{"formula": "InAl7N8", "sg": "Cm", "case": "W on Al's site, an ordered alloy, on the 4b site with 4 N neighbours at a mean 1.90 Å", "xc": "r²SCAN", "remark": "this charge state isn't settled", "Bader charge of the W atom in charge state 0 [e]": 1.50, "Bader charge of the W atom in charge state -1 [e]": 1.11}
{"formula": "GaAl7N8", "sg": "Cm, #8", "case": "tungsten replacing gallium, chemically ordered alloy", "xc": "r²SCAN", "remark": "this charge state isn't settled", "Bader charge of the W atom in charge state 0 [e]": 1.53}
{"formula": "zinc-blende AlP", "sg": "F-43m", "case": "interstitial W", "xc": "r²SCAN", "Bader charge of the W atom in charge state +3 [e]": 0.58, "Bader charge of the W atom in charge state +2 [e]": 0.25, "Bader charge of the W atom in charge state +1 [e]": -0.04, "Bader charge of the W atom in charge state 0 [e]": -0.39}
{"formula": "Y3Al5O12 garnet", "case": "tungsten replacing aluminum, Wyckoff 16a site, 6-fold coordinated by O, mean neighbour distance 1.92 Å", "xc": "r²SCAN", "Bader charge of the W atom in charge state +3 [e]": 3.23, "Bader charge of the W atom in charge state +2 [e]": 2.87, "Bader charge of the W atom in charge state +1 [e]": 2.44, "Bader charge of the W atom in charge state 0 [e]": 1.96, "Bader charge of the W atom in charge state -1 [e]": 1.70}